Computed values

r2SCAN+U run on Rb2NaU2O7 [Cmcm] finished: saturation magnetization = 0.056 T